Computed values

## CuMo (space group P4/mmm)
r²SCAN results
near-Fermi-level density of states (DOS, window half-width ≈ 0.2 eV): 0.676 states/eV per atom
average v$_F$: 5.908 10⁵ m/s
Drude ħω_p (rms average over x, y and z): 7.631 eV
ab-plane unscreened plasma frequency: 8.734 eV
c-axis Drude plasma frequency: 4.703 eV
orientationally averaged ρλ figure of merit: 6.084 10⁻¹⁶ Ω m²

## SrZn2Sb2 (space group P-3m1)
PBE results
remark: doubtful
near-Fermi-level density of states (DOS, window half-width ≈ 0.2 eV): 0.042 states/eV per atom